Task: estimate the BLYP result for Ga1 Ir1 Mg1 [I4mm] ((001) biaxial strain, ε = +2%).
Answer: atomic volume 16.4 Å³ per atom

Q: What does HISS give for Mg2Hg2RhNi [C2]?
A: The atomic volume is 19.3 Å³ per atom.